Computed values

* amorphous SiO₂ with 4.1 OH/nm², reaction O-H* + Ta(NMe2)5 → O-Ta(NMe2)4* + HNMe2 (Ta(NMe2)5 = pentakis(dimethylamido)tantalum) at a full inhibitor layer of (dimethylamino)trimethylsilane (bound by SiMe3(NMe2) + H* → SiC3H9* + C2H7N; 2.8 per nm²), A = 1.45 nm² per cell: r2SCAN+rVV10 (remark: one patch of a glass that a learned potential made; the slab has a lower form) reacting H–N bond distance at the saddle point 1.02 Å, reacting Ta–O bond distance at the saddle point 2.69 Å, reacting O–H bond distance at the saddle point 2.44 Å, reacting Ta–N bond distance at the saddle point 2.34 Å
* amorphous Si3N4 with 4.3 NH2 and 4.3 NH per nm², reaction N-H* + HfCp(NMe2)3 → N-Hf(C5H5)(NMe2)2* + HNMe2 (HfCp(NMe2)3 = (cyclopentadienyl)tris(dimethylamido)hafnium) at a full inhibitor layer of acetic acid (bound by AcOH + NH2* → C2H3O2* + NH3; 4.3 per nm²), less one molecule per cell,, 1.16 nm² cell: r2SCAN+rVV10 (remark: one patch of a glass that a learned potential made; the slab has a lower form) min of the two reacting H-N distances at the TS 1.18 Å, d_long(H-N) of the reacting pairs at the TS 1.54 Å, min of the two reacting Hf-N distances at the TS 2.21 Å, d_long(Hf-N) of the reacting pairs at the TS 3.72 Å